compound & case & theory & Sc-N distance (bond to the leaving group) [Å] & magnitude of the imaginary frequency [cm-1] \\
\hline
second transition state in the aqueous cleavage of the Sc-N bond of ScCl2(H2O)-NHSc(OH)2(H2O) (a cluster model of ScN) by H2O2 (keeping its O-O bond) & 3 further explicit waters, etchant at 1 mol/L, a path on which the metal first binds the new group; at this point: H transfer & B3LYP-D4/C-PCM & 2.180 & 546 \\